* Ba3Lu4O9 (space group R3): r2SCAN magnetization M 0.00 μ_B/atom